Substitutional Cl on the C site at the Si core of the basal 90° Shockley partial dislocation in hexagonal C1 Si1 in P6$_{3}$mc (4H polytype, Burgers vector 1/3⟨1-100⟩, line along ⟨11-20⟩, glide plane (0001), core structure: glide set, with the double-period reconstruction, one defect per 12.3 Å of line) was studied in r²SCAN (remark: not checked against measurements), where its charge transition level ε(+3/+2) at the dislocation core, relative to the bulk VBM equals 1.34 eV, its charge transition level ε(+2/+1) at the dislocation core, relative to the bulk VBM equals 1.74 eV, its charge transition level ε(+1/0) at the dislocation core, relative to the bulk VBM equals 1.96 eV, its charge transition level ε(0/-1) at the dislocation core, relative to the bulk VBM equals 2.30 eV, its (+3/+2) transition level above the bulk valence band maximum for the defect in bulk material equals 1.36 eV and its (+2/+1) transition level above the bulk valence band maximum for the defect in bulk material equals 1.81 eV.
Substitutional O on the P site at the P core of a Lomer dislocation in cubic Ga1 P1 in F$\bar{4}$3m (Burgers vector 1/2⟨110⟩, line along ⟨110⟩, glide plane (001), core structure: 5/7 ring, one defect per 15.4 Å of line) was studied in r²SCAN (remark: not checked against measurements; the crystal between the cell's cores is strongly sheared), where its (+1/0) transition level above the bulk valence band maximum for the defect in bulk material equals 1.05 eV and its (0/-1) transition level above the bulk valence band maximum for the defect in bulk material equals 1.20 eV.
Substitutional Si on the P site at the P core of a Lomer dislocation in cubic In1 P1 in F$\bar{4}$3m (Burgers vector 1/2⟨110⟩, line along ⟨110⟩, glide plane (001), core structure: 5/7 ring, one defect per 16.7 Å of line) was studied in r²SCAN (remark: not checked against measurements; the crystal between the cell's cores is strongly sheared), where its (0/-1) transition level above the bulk valence band maximum for the defect in bulk material equals 0.08 eV.